First-principles data

formula	symmetry	system	theory	result
Mg4CeNdSi4	I4/mmm, tetragonal	-	HSE06	density of states within about 0.4 eV of the Fermi level 0.269 states/eV per atom; spin polarisation near the Fermi level 2.90 %; largest spin moment on one atom 3.042 μB
Ba2LaTaO6	R-3, rhombohedral	Li-on-Ta substitution, sublattice concentration 1/4	r²SCAN	lattice constant a 6.167 Å; lattice constant c 14.76 Å; mean distance from the doped site to its 6 nearest neighbours 2.149 Å; change in volume per atom 0.013 %